rev-vdW-DF2 run on reaction Rh(hfac)(CO)2(g) + 7 H2O(g) → Rh(s) + CF3CHO(g) + 5 CO2(g) + 11/2 H2(g) + 3 HF(g), hfac: hexafluoroacetylacetonate (remark: this method missed its lab check, putting depositions too far uphill) finished: electronic reaction energy = 0.62 eV, reaction free energy with each gas at 1 bar (200 °C) = -4.36 eV, reaction free energy with each gas at 1 bar (300 °C) = -5.16 eV, reaction free energy with each gas at 1 bar (400 °C) = -5.98 eV
optB88-vdW//rev-vdW-DF2 run on reaction MoO2Cl2(g) + 3/2 Si2H6(g) → Mo(s) + SiCl2(g) + 2 SiO(g) + 9/2 H2(g) (remark: this method missed its lab check, putting depositions too far uphill) finished: electronic reaction energy = 2.85 eV, reaction free energy with each gas at 1 bar (200 °C) = -0.36 eV, reaction free energy with each gas at 1 bar (300 °C) = -0.96 eV, reaction free energy with each gas at 1 bar (400 °C) = -1.57 eV
r²SCAN+rVV10//rev-vdW-DF2 run on reaction 1/2 [RuCl2(CO)3]2(g) + HCOOH(g) → Ru(s) + CO2(g) + 3 CO(g) + 2 HCl(g) (remark: this method missed its lab check, putting depositions too far uphill) finished: electronic reaction energy = 3.55 eV, reaction free energy with each gas at 1 bar (200 °C) = 0.15 eV, reaction free energy with each gas at 1 bar (300 °C) = -0.47 eV, reaction free energy with each gas at 1 bar (400 °C) = -1.09 eV
rev-vdW-DF2 run on reaction 7 Al(C2H5)3(g) + TiF4(g) → Al3Ti(s) + 4 Al(C2H5)2F(g) + 13 C2H4(g) + 13/2 H2(g) (remark: this method missed its lab check, putting depositions too far uphill) finished: electronic reaction energy = 9.91 eV, reaction free energy with each gas at 1 bar (200 °C) = -1.49 eV, reaction free energy with each gas at 1 bar (300 °C) = -3.49 eV, reaction free energy with each gas at 1 bar (400 °C) = -5.47 eV
optB88-vdW//rev-vdW-DF2 run on reaction 4/3 RuAl(s) + Al(CH3)2Cl(g) → 2/3 Ru2Al3(s) + 1/3 AlCl3(s) + 1/2 C(s) + 3/2 CH4(g) (remark: this method missed its lab check, putting depositions too far uphill) finished: electronic reaction energy = -1.58 eV, reaction free energy with each gas at 1 bar (200 °C) = -1.39 eV, reaction free energy with each gas at 1 bar (300 °C) = -1.36 eV, reaction free energy with each gas at 1 bar (400 °C) = -1.32 eV
rev-vdW-DF2 run on reaction Ir(MeCp)(cod)(g) + 127/8 O2(g) → Ir(s) + 14 CO2(g) + 23/4 H2(g) + 15/4 H2O(g), cod: 1,5-cyclooctadiene (remark: this method missed its lab check, putting depositions too far uphill) finished: electronic reaction energy = -64.03 eV, reaction free energy with each gas at 1 bar (200 °C) = -68.53 eV, reaction free energy with each gas at 1 bar (300 °C) = -69.34 eV, reaction free energy with each gas at 1 bar (400 °C) = -70.17 eV
r²SCAN+rVV10//rev-vdW-DF2 run on reaction of MoCl₄(g) with 6 SiH₂I₂(g) to give MoSi₂(s), SiCl₄(g), 3 SiI₄(g) and 6 H₂(g) (remark: this method missed its lab check, putting depositions too far uphill) finished: electronic reaction energy = -4.17 eV, reaction free energy with each gas at 1 bar (200 °C) = -4.97 eV, reaction free energy with each gas at 1 bar (300 °C) = -5.10 eV, reaction free energy with each gas at 1 bar (400 °C) = -5.25 eV
r²SCAN+rVV10//rev-vdW-DF2 run on reaction NbCp(CO)4(g) + 2 SiCl4(g) + 29/6 H2(g) → NbSi2(s) + 5/3 CH3CCH(g) + 4 CO(g) + 8 HCl(g) (remark: this method missed its lab check, putting depositions too far uphill) finished: electronic reaction energy = 10.99 eV, reaction free energy with each gas at 1 bar (200 °C) = 6.26 eV, reaction free energy with each gas at 1 bar (300 °C) = 5.31 eV, reaction free energy with each gas at 1 bar (400 °C) = 4.38 eV
RPBE//rev-vdW-DF2 run on reaction Ni(Me-amd)2(g) + Si2H6(g) → NiSi2(s) + HMe-amd(g) + CH3NCCH2(g) + CH2NH(g) + 3 H2(g), HMe-amd: N,N'-dimethylacetamidine, Me-amd: N,N'-dimethylacetamidinate (remark: this method missed its lab check, putting depositions too far uphill) finished: electronic reaction energy = -0.02 eV, reaction free energy with each gas at 1 bar (200 °C) = -2.74 eV, reaction free energy with each gas at 1 bar (300 °C) = -3.25 eV, reaction free energy with each gas at 1 bar (400 °C) = -3.76 eV